DFT results

Within r2SCAN meta-GGA, the (010) surface of HfTiO4 (space group C2/c) is found to have an ionization energy of 8.3 eV.
The (301) surface of Ta4As3 (space group C2/m) was studied in r2SCAN+rVV10, where its WF equals 4.2 eV.